Q: What does the study of a defect (r²SCAN+rVV10, against HSE06's band edges) give for interstitial H in W2SiSe6 in Aem2?
A: The defect formation energy at mid-gap under the most favorable growth conditions is 1.67 eV.

Q: What does HSE06 give for Al2FLaO5Sr in Cmcm, No. 63?
A: The computed smallest valence-to-conduction band separation at the same k-point is 5.20 eV and the computed band gap with SOC is 5.20 eV.

Q: What does r²SCAN give for BaCaCs4H8 in P4/nmm, No. 129?
A: The density ρ is 3.41 g/cm³, the energy above the convex hull of competing phases is 26 meV atom⁻¹ and the cohesive energy E_c is 2.23 eV per atom.

Task: estimate the r²SCAN result for CdHgN8Ti9Zn2 in P3m1, No. 156.
Answer: formation enthalpy -1.51 eV per atom

Q: What does r²SCAN give for TaWFeCoGeSi in P1?
A: The incompressibility is 226 GPa.

Q: What does r²SCAN give for Cr3O5Rb in P2_1/m, No. 11?
A: The net spin moment is 0.00 μB/atom.

Task: estimate the HSE06 result for BeLi5NaTe4 in C2/c, No. 15.
Answer: computed band gap 3.02 eV

Q: What does r²SCAN give for CsNa2S4V in I-42m, No. 121?
A: The shear modulus G is 9 GPa and the Young's modulus is 24 GPa.

Task: estimate the HSE06+MBD-FI (on r²SCAN+U+rVV10's structures) result for CoHPO3·H2O in Ama2, No. 40 (scheme: MBD-FI, parts: layers).
Answer: HSE06+MBD-FI exfoliation energy 10.2 meV Å⁻²

Task: estimate the PBEsol result for pyrochlore LHO.
Answer: formation enthalpy -3.60 eV per atom

Task: estimate the HSE06 result for Ag24(AsO4)7(PO4) in R3.
Answer: atomic volume 14.8 Å^3/atom

Task: estimate the r²SCAN result for TaGa2Al in I-4m2.
Answer: density ρ 9.28 g/cm³, energy above the convex hull of competing phases -13 meV atom⁻¹, cohesive energy E_c 4.60 eV per atom and D(E_F) 0.14 per eV per atom